Computed values

Task: estimate the r2SCAN+rVV10 result for Pca21-phase ZrO$_2$ with magnesium on 3.12% of its cation sites, 1.56% of its O sites vacant to compensate and a further 1.56% vacant without compensation (zero stress, single Zr$_{31}$MgO$_{62}$ SQS cell, homogeneous polarization switching with polar and spacer layers interchanged).
Answer: volume per cation site (at the transition state) 33.87 Å³ and computed band gap (at the transition state) 1.54 eV